PBE+D3(BJ) predicts that niobium iron selenide (Nb$_{4}$FeSe$_{8}$) (space group C2/m) has a mean spacing of neighbouring layers of 12.14 Å.